## MgTi4Mn2 (R-3m), (01-12) surface
r2SCAN results
surface energy: 1.86 J/m2